Computed values

Crystal & Symmetry & Functional & Remark & Result \\
\hline
Sc2MgGa & P4/mmm & r2SCAN & - & average volume per atom 20.7 Å^3/atom \\
AlAuTe$_{2}$ & Cc, no. 9 & r2SCAN+rVV10 & - & average volume per atom 29.9 Å^3/atom \\
Ga$_{2}$InGe & R-3m, no. 166 & r2SCAN & - & C$_{abs}$/V of a small sphere in water (400–700 nm) 5.1 μm²/μm³; C$_{abs}$/V of a small sphere in water (700–1350 nm) 1.8 μm²/μm³ \\
rhombohedral CsGeBr3 & R3m & r2SCAN+rVV10 & - & bulk-to-shear modulus ratio 1.49; P-wave velocity V$_{P}$ 2.55 km s⁻¹; shear sound velocity 1.52 km s⁻¹; mean sound velocity v$_{m}$ 1.68 km s⁻¹; T$_{Debye}$ 153 K; amorphous limit of the lattice thermal conductivity 0.29 W/mK \\
BaPdMoO6 & P312 & r2SCAN & - & Bader volume averaged over Ba sites 25.7 Å3; Bader volume averaged over Pd sites 11.2 Å3; Bader volume averaged over Mo sites 8.6 Å3; Bader volume averaged over O sites 15.0 Å3 \\
PuCu$_{2}$Rb$_{2}$Se$_{4}$ & C2/m, no. 12 & r2SCAN+rVV10 & - & ⟨q$_{Bader}$⟩(Rb) 0.79 e; ⟨q$_{Bader}$⟩(Cu) 0.38 e; ⟨q$_{Bader}$⟩(Pu) 1.77 e; ⟨q$_{Bader}$⟩(Se) -1.03 e \\
CuNiNb & P-6m2, no. 187 & r2SCAN & - & CIELAB lightness L* 81; CIELAB a* -3; CIELAB b* (+ yellow, − blue) -5; metric chroma C*$_{ab}$ 6 \\
SnTi$_{2}$La & Cmcm, no. 63 & r2SCAN & - & EFG tensor eigenvalue V$_{zz}$ for La 2.06 ×10²¹ V/m²; asymmetry parameter η of the La EFG tensor 0.08; La quadrupolar coupling constant C$_{Q}$ (absolute value) 10.3 MHz; maximum lanthanum nuclear quadrupole resonance (NQR) frequency 2.20 MHz; EFG tensor eigenvalue V$_{zz}$ for Sn 5.76 ×10²¹ V/m²; asymmetry parameter η of the Sn EFG tensor 0.07 \\
HfMgN$_{2}$ & R-3m, no. 166 & r2SCAN & - & elastic stiffness C11 471 GPa; elastic stiffness C12 99.2 GPa; elastic stiffness C13 65.5 GPa; elastic stiffness C33 384 GPa; elastic stiffness C44 107 GPa; elastic stiffness C14 -35.1 GPa \\
cubic perovskite neodymium aluminate & - & HSE06 & 4f levels left out & calculated bandgap energy 4.33 eV \\
TlGeBrF$_{2}$ & P2$_{1}$/m, no. 11 & r2SCAN+rVV10 & - & EFG tensor eigenvalue V$_{zz}$ for Br 19.5 ×10²¹ V/m²; asymmetry parameter η of the Br EFG tensor 0.01; Br quadrupolar coupling constant C$_{Q}$ (absolute value) 146 MHz; maximum bromine nuclear quadrupole resonance (NQR) frequency 72.8 MHz; EFG tensor eigenvalue V$_{zz}$ for F 10.3 ×10²¹ V/m²; asymmetry parameter η of the F EFG tensor 0.15 \\
NpPtCs$_{2}$O$_{6}$ & I4/mmm, no. 139 & r2SCAN shifted to the HSE06 gap & - & n$_{⊥c}$ (λ = 589 nm) 3.53; refractive index n in the crystallographic c direction at λ = 589 nm 1.92 \\
Pd$_{2}$VNb & P4/mmm, no. 123 & r2SCAN & - & EFG tensor eigenvalue V$_{zz}$ for Nb -1.31 ×10²¹ V/m²; asymmetry parameter η of the Nb EFG tensor 0.00; Nb quadrupolar coupling constant C$_{Q}$ (absolute value) 10.1 MHz; maximum niobium nuclear quadrupole resonance (NQR) frequency 1.68 MHz; EFG tensor eigenvalue V$_{zz}$ for V -0.25 ×10²¹ V/m²; asymmetry parameter η of the V EFG tensor 0.00 \\
SrLaY2Co & P4/mmm & r2SCAN & - & magnetic moment 0.00 μB/atom \\
C10H8Br2N2Pb & C2/c & r2SCAN+rVV10 & - & ⟨q$_{Bader}$⟩(N) -1.34 e; ⟨q$_{Bader}$⟩(H) 0.10 e; ⟨q$_{Bader}$⟩(Pb) 1.23 e; ⟨q$_{Bader}$⟩(C) 0.20 e; ⟨q$_{Bader}$⟩(Br) -0.67 e \\
Ta$_{2}$AgLaO$_{7}$ & I-4m2, no. 119 & r2SCAN & - & compression modulus 113 GPa \\